1. iron(II) selenate [Cmcm, orthorhombic]: r²SCAN+U K_0 66 GPa